First-principles data

## GaPdHf4 (space group P4/mcc)
v2-sregTM results
density of states N(E) averaged over approximately E_F ± 0.4 eV: 1.034 states/eV per atom

## RhLa6Sb2 (space group P31m), Pb-for-Sb substitution (Pb_Sb), sublattice concentration 1/6
HSE06 hybrid DFT results
density of states N(E) averaged over approximately E_F ± 0.4 eV: 0.961 states/eV per atom

## TaHfSe4 (space group P-3m1), neutral Ta on the Hf site (Ta_Hf), supercell of 36 atoms
mBEEF results
density of states N(E) averaged over approximately E_F ± 0.4 eV: 0.398 states/eV per atom

## TlWOBr4 (space group P-1), N-for-O substitution (N_O), sublattice concentration 1/4
r2SCAN meta-GGA results
density of states N(E) averaged over approximately E_F ± 0.4 eV: 0.528 states/eV per atom

## SnZn6Ag6 (space group C2/m), neutral Ag vacancy defect (v_Ag) (site 3 of 3), supercell of 26 atoms
DFT-LDA results
density of states N(E) averaged over approximately E_F ± 0.4 eV: 0.289 states/eV per atom

## ordered Sn0.5Si0.125Ge0.375 (space group Pmm2)
revTPSS results
density of states N(E) averaged over approximately E_F ± 0.4 eV: 0.136 states/eV per atom

## Sn3PtNb12 (space group Pmmm)
TM results
density of states N(E) averaged over approximately E_F ± 0.4 eV: 1.031 states/eV per atom

## WTaS2Se2 (space group P3m1), neutral Se vacancy defect (v_Se) (next to 3 Ta), supercell of 24 atoms
rev-vdW-DF2 results
density of states N(E) averaged over approximately E_F ± 0.4 eV: 0.222 states/eV per atom

## Ga2Co2Y (space group Cmme)
r2SCAN meta-GGA results
density of states N(E) averaged over approximately E_F ± 0.4 eV: 0.663 states/eV per atom

## Sn8NiCo3Pd2 (space group P1)
DFT (PBEsol) results
density of states N(E) averaged over approximately E_F ± 0.4 eV: 0.613 states/eV per atom
polycrystalline shear modulus in the Voigt-Reuss-Hill approximation: 51.69 GPa
E_Hill: 135.5 GPa
Γ-point frequency of the computational cell's topmost phonon branch: 238.8 cm⁻¹
energy relative to the composition-weighted average of PdNi2Sn4 and PdCo2Sn4 in their C2/m forms: -1.481 meV per atom
Poisson's ratio (Voigt–Reuss–Hill average): 0.311

## Pt2Si3 (space group P63/mmc), Rh-for-Si substitution (Rh_Si) (6-fold site), sublattice concentration 1/18
r2SCAN meta-GGA results
density of states N(E) averaged over approximately E_F ± 0.4 eV: 0.298 states/eV per atom

## RhCo2 (space group Fd-3m), Pd substituting for Rh, 1 in 8
DFT (PBEsol) results
density of states N(E) averaged over approximately E_F ± 0.4 eV: 1.200 states/eV per atom
net magnetic moment of the simulation cell (spin only): 35.87 μ_B
highest spin moment of any atom: 1.898 μ_B

## SnPtNb14 (space group Cmmm), Zr-for-Nb substitution (Zr_Nb) (site 6 of 6), 7.14% Zr-doped
r²SCAN-L results
density of states N(E) averaged over approximately E_F ± 0.4 eV: 1.076 states/eV per atom

## ZnAg3La4 (space group P4/mmm), Au-for-Zn substitution (Au_Zn), sublattice concentration 1/4
HSE06 hybrid DFT results
density of states N(E) averaged over approximately E_F ± 0.4 eV: 0.797 states/eV per atom

## V9W4 (space group R-3m), neutral W vacancy (15-fold site), 52-atom cell
optPBE-vdW results
density of states N(E) averaged over approximately E_F ± 0.4 eV: 0.995 states/eV per atom

## In2Ni9La (space group P4/mbm)
r2SCAN meta-GGA results
density of states N(E) averaged over approximately E_F ± 0.4 eV: 0.926 states/eV per atom
spin polarization P close to the Fermi level: -45.86 %
highest spin moment of any atom: 0.508 μ_B